Crystal	Symmetry	Case	Method	Density of states within about 0.2 eV of the Fermi level [states/eV per atom]	Energy relative to the unstrained cell [meV/atom]	Mean in-plane stress, positive in tension [GPa]
Hf2 Ni1 Sb1 Ti4	Pm	+0.8% biaxial strain in the (100) plane	HSE06	0.648	1.627	1.794